According to r2SCAN+U, monoclinic Ba$_2$MgCoV$_2$F$_{14}$ (No. 15) has a formation energy from the elements of -3.48 eV per atom.